First-principles data

r2SCAN molecular dynamics gives a PKA on the Sb sublattice of AlSb [F4̄3m] (bonded to 4 Al, 144-atom cell at 0 K, kicked along [0.32 -0.48 1], 26° from pointing at a bonded neighbour, on a line that passes 1.2 Å from the Al atom 2.4 Å ahead, one trajectory after a recoil of 14.3 eV) a potential energy relative to the perfect crystal at 76.36 fs of 8.34 eV, a potential energy relative to the perfect crystal at 117.1 fs of 10.45 eV, a potential energy relative to the perfect crystal at 170.67 fs of 11.52 eV, a potential energy relative to the perfect crystal at 258.32 fs of 10.81 eV, a potential energy relative to the perfect crystal at 384.94 fs of 9.92 eV and a potential energy relative to the perfect crystal at 576.07 fs of 8.19 eV.
r2SCAN molecular dynamics gives a PKA on the O sublattice of ZnGaInO₄ (layered, Ga/Zn-ordered structure, axes b < a < c, bonded to 2 Ga and 2 Zn, 182-atom cell at 0 K, kicked about 3° off [-100], 58° from pointing at a bonded neighbour, on a line that passes 0.5 Å from the Ga atom 3.9 Å ahead, one trajectory after a recoil of 24.8 eV) (remark: may be off, as a trajectory didn't conserve energy well) a potential energy relative to the perfect crystal at 2.6 fs of 1.23 eV, a potential energy relative to the perfect crystal at 3.91 fs of 2.21 eV, a potential energy relative to the perfect crystal at 5.92 fs of 3.48 eV, a potential energy relative to the perfect crystal at 8.7 fs of 4.58 eV, a potential energy relative to the perfect crystal at 12.31 fs of 6.65 eV and a potential energy relative to the perfect crystal at 18.63 fs of 17.70 eV.
RPBE on r2SCAN geometries predicts that a PKA on the Se sublattice of WSe₂ (2H polytype, bonded to 3 W, 150-atom cell at 0 K, at r2SCAN+rVV10's lattice, kicked along [0.8 -1 0.2 -0.14], 60° from pointing at a bonded neighbour, on a line that passes 1.5 Å from the Se atom 3.0 Å ahead, one trajectory after a recoil of 15.7 eV) (remark: not checked against measurements; may be off, as a trajectory didn't conserve energy well) has a max. PE over trajectory frames (perfect lattice taken as zero) of 11.73 eV.
r2SCAN molecular dynamics gives a recoiling Si atom in Si2N2O (sinoite structure, axes c < b < a, bonded to 3 N and 1 O, 200-atom cell at 0 K, kicked along [-0.25 0.69 1], 46° from pointing at a bonded neighbour, on a line that passes 0.5 Å from the O atom 3.3 Å ahead, one trajectory after a recoil of 46.9 eV) a potential energy relative to the perfect crystal at 37.13 fs of 30.91 eV, a potential energy relative to the perfect crystal at 54.69 fs of 33.54 eV, a potential energy relative to the perfect crystal at 82.48 fs of 33.05 eV, a potential energy relative to the perfect crystal at 122.83 fs of 30.76 eV, a potential energy relative to the perfect crystal at 184.75 fs of 25.21 eV and a potential energy relative to the perfect crystal at 275.48 fs of 21.56 eV.
r2SCAN molecular dynamics predicts that a PKA on the Ga sublattice of GaP [F4̄3m] (bonded to 4 P, 144-atom cell at 0 K, kicked about 3° off [111], 3° from pointing at a bonded neighbour, on a line that passes 0.1 Å from the P atom 2.4 Å ahead, one trajectory after a recoil of 14.3 eV) has a potential energy relative to the perfect crystal at 6.63 fs of 1.43 eV, a potential energy relative to the perfect crystal at 8.52 fs of 2.51 eV, a potential energy relative to the perfect crystal at 12.66 fs of 5.14 eV, a potential energy relative to the perfect crystal at 17.6 fs of 5.28 eV, a potential energy relative to the perfect crystal at 25.84 fs of 3.85 eV and a potential energy relative to the perfect crystal at 38.61 fs of 6.71 eV.